Computed values

crystal	symmetry	case	functional	calculated energy gap Eg of the framework with all Li atoms removed [eV]
LiMn2AsO6	P1, #1	element: Li	r2SCAN+U	0.57